At the DFT (LDA) level, HfTiGe [#129] (remark: doubtful: it includes the strain energy of another functional's geometry) shows a formation energy of -0.7 eV/atom.

At the DFT-HSE06 level, Yb2PdAuSb2 [#115] shows a formation energy of -0.9 eV/atom.

According to DFT (LDA), ZrTiSe4 [#10] (remark: doubtful: it includes the strain energy of another functional's geometry) has a formation energy of -1.2 eV/atom.

According to r2SCAN+rVV10, Mg3Cd2Zn3O8 [#8] (remark: doubtful: it includes the strain energy of another functional's geometry) has a formation energy of -2.0 eV/atom.

According to r2SCAN+D4, C6H8Br4Hg2N2 [#2] has a formation energy of -0.3 eV/atom.

According to MACE-MPA-0 (machine-learned potential), HfCo2Al [#123] has a formation energy of -0.5 eV/atom.

According to DFT-HSE06, MnFeRhGe [F-43m] (remark: doubtful: the run may have ended in a false, metastable or unconverged electronic or spin state) has a formation energy of -0.2 eV/atom.

According to MACE-MPA-0+D3(BJ) (machine-learned potential), C16H22O8 [#2] has a formation energy of -0.5 eV/atom.

According to DFT-r2SCAN, UCoP2 [#139] (remark: doubtful: it includes the strain energy of another functional's geometry) has a formation energy of -0.9 eV/atom.

According to DFT-r2SCAN, La2NAs [P4/mmm] has a formation energy of -1.3 eV/atom.

At the DFT-r2SCAN level, KOsAlH6 [#149] shows a formation energy of -0.3 eV/atom.

At the DFT-HSE06 level, Mn2Rh3Ge [#164] (remark: doubtful: it includes the strain energy of another functional's geometry) shows a formation energy of -0.7 eV/atom.